r2SCAN+rVV10 gives a free-standing (011) film of 8 cation layers cut from polar orthorhombic (Pca21) HfO2 (polar axis c, bare) (remark: not checked against measurements; it may have no barrier to the lower form; only metastable; the k-mesh can miss a band edge) an ionisation energy E_I on the P+ side of 4.42 eV, an IE of the P⁻ face of 6.48 eV, an EA of the positively polarized surface of 1.75 eV, an EA of the negatively polarized surface of 3.81 eV and a calculated energy band gap (counting any surface states) of 2.67 eV. B3LYP-D4/C-PCM gives the second transition state in the aqueous cleavage of the Si-O bond of Si(CH3)(OH)2-OSiH3 (a cluster model of a low-k organosilicate) by acid hydrolysis with H3O⁺ (2 further explicit waters, etchant at 1 mol/L, associative path; at this point: Si-O breaks and H transfer) a r(Si–O_leaving) of 2.211 Å and an absolute value of the imaginary frequency of 157 cm^-1. r²SCAN predicts that the H–Zr complex (H(i)–Zr(La)) in A-type La2O3 (charge 0, C1 but nearly Cs symmetry, local vibrational mode: the 2nd highest of 5) (remark: the structure may be metastable in r2SCAN) has a harmonic frequency shift on replacing the defect's hydrogen with deuterium of -245.0 cm^-1 and a ratio of harmonic wavenumbers before and after replacing the H atom in the defect with deuterium of 1.357. r2SCAN with HSE06 band edges predicts that substitutional Ti on the Sn site in ordered inverse spinel Zn2SnO4 (#91) (remark: this method missed its lab check) has an only thermodynamically stable charge state of 0.00 e. r²SCAN predicts that ZrN (#225) (shear plane (001), shear direction [100], remaining stresses zero) has a shear force per unit deformed area at 21% shear strain of 27.0 GPa, a shear force per unit deformed area at 24.5% shear strain of 29.9 GPa, a shear force per unit deformed area at 28% shear strain of 31.5 GPa, a shear force per unit deformed area at 30.4% shear strain of 31.9 GPa, a shear force per unit deformed area at 31.5% shear strain of 31.8 GPa and a shear force per unit deformed area at 33.2% shear strain of 31.2 GPa. r2SCAN on HSE06 geometries gives a pair made of F at an interstitial site and substitutional vanadium on the Si site in 4H-SiC (4H polytype, charge -2, spin 1, on the hexagonal site of Si, about Cs symmetry, nucleus: C with 3 Si at 1.81 to 1.88 Å and 1 V at 2.08 Å, 2.08 Å from the atom with the most spin, mean of 3 alike) a local spin population from Voronoi analysis of -0.012 electrons. HSE predicts that an O atom (bonded to 3 Hf at 1.99 to 2.07 Å; 3.7 Å from the defect's centre; 3.3 Å into the amorphous HfO2 from the other interface) at an O vacancy (charge 0; 5.5 Å into the amorphous HfO2 from the interface) in a stack of all-amorphous HfO2-on-SiO2 stack (remark: one small model of the interface) has a net charge on O from ground-state IAO population analysis of -0.69 e. HSE predicts that a vacancy of O next to interstitial H in α-quartz SiO2 (P3221) (net spin 0 μB at charge +1 and 1 μB at charge 0) (remark: one charge is never the lowest (negative U); one vibration describes it poorly; from an extrapolated curve; such values missed their lab check) has a Huang–Rhys factor S for relaxation in charge state 0 from the geometry of charge state +1 of 180. binary-encounter-Bethe (BEB) theory on Hartree-Fock orbitals with an ωB97M-V threshold predicts that gaseous FeCp(SiH3)(CO) (name: carbonyl(cyclopentadienyl)(silyl)iron) (remark: not checked against measurements) has a ⟨σ_ion v⟩ for Maxwellian electrons at kT_e = 2 eV of 7e-16 m³/s and a ⟨σ_ion v⟩ for Maxwellian electrons at kT_e = 3 eV of 4.7e-15 m³/s. rev-vdW-DF2 predicts that the elementary step SiHCl3* → SiCl3* + H* on the Ni/Si-terminated NiSi(111) surface precovered by 1.3 iPr-amd nm⁻² (1.54 nm² cell, iPr-amd: N,N'-diisopropylacetamidinate) (remark: this method missed its lab check on clean surfaces' barriers; the layer rearranges into a higher form than its reference, and a lower one may exist; the clean surface's cell may differ in width) has a difference in gas-referenced transition-state energy between the covered and clean surfaces (covered − clean) of 0.16 eV. HSE06//r2SCAN+rVV10 predicts that AlN(0001) with 75% of the surface Al atoms terminated by NH2 and 25% by NH3, after adsorption of 6.0 HCl/nm² (surface area of 1.00 nm² per cell) (remark: the polar slab has an unscreened field) has a vacuum potential energy step change from the unmodified surface, relative to the deep-slab potential of 1.54 eV. LAK + Landauer transport predicts that Zn at the symmetric tilt GB in hcp Ru with boundary plane (20-21) and tilt axis [1-210] (solute in place of Ru, solute density per area 4.18 nm⁻²) (remark: the same calculation in r2SCAN missed its lab check on pure metals' clean boundaries; may not be converged) has an excess specific resistance relative to the clean boundary of 0.233 fΩ m², a resistance-area product of 0.700 fΩ m², an average reflection probability R of 51.3 % and a G/A (Landauer) of 0.7331 ×10¹⁵ S/m². G0W0@ωB97X-D3(BJ)//ωB97X-D3(BJ) gives gaseous Cu(dmap)2 (name: bis(1-dimethylamino-2-propoxo)copper) (remark: not checked against measurements) an IE of occupied level 43, numbered from the top with degenerate levels merged of 16.4 eV, an IE of occupied level 44, numbered from the top with degenerate levels merged of 16.6 eV, an IE of occupied level 45, numbered from the top with degenerate levels merged of 16.7 eV, an IE of occupied level 46, numbered from the top with degenerate levels merged of 18.4 eV, an IE of occupied level 47, numbered from the top with degenerate levels merged of 18.5 eV and an IE of occupied level 48, numbered from the top with degenerate levels merged of 20.1 eV. ωB97M-V//ωB97X-D3(BJ) gives gaseous YCl3(SMe2) (name: trichloro(dimethyl sulfide)yttrium) a contribution of sulfur 3p atomic orbitals to the molecular orbital holding the excess electron in the dissociated anion of 79 %, a contribution of carbon 2p atomic orbitals to the molecular orbital holding the excess electron in the dissociated anion of 9 %, a contribution of hydrogen 1s atomic orbitals to the molecular orbital holding the excess electron in the dissociated anion of 5 % and a root-mean-square radius of the orbital occupied by the excess electron in the dissociated anion of 1.9 Å. HISS + one-dimensional multiphonon theory with HSE06 coupling gives a Sb-on-Ga antisite defect in GaSb (total spin moment of 1 μB in the +1 charge state and 0 μB in the 0 charge state) (remark: such values missed their lab check badly, and real capture can be far faster) an electron capture cross section by direct multiphonon emission at 300 K for the defect in charge state +1 of 6.2e-16 cm². HISS gives substitutional Tc on the Zr site in monoclinic ZrO2 (total spin moment of 1 μB in the -2 charge state and 2 μB in the -3 charge state) (remark: the spin is unsure; a lower electronic state was found; one charge is never the lowest (negative U); one vibration describes it poorly; the carrier changes its orbital on the way; the host also self-traps holes; such barriers missed their lab check, and real ones can be far lower) a Marcus-theory energy barrier to hole capture, initial charge -3 of 2.33 eV.